According to DFT-PBEsol, a slab cut parallel to the (11-20) plane of Zr2WVC4 (about 8 Å thick, with tantalum in place of the outermost zirconium) (remark: doubtful: the cells may differ in a second way, such as a distortion that only some of them made, so their differences needn't come from the stated change) has a separation between a replacement atom and the closest atom in the rest of the thin film of 2.081 Å.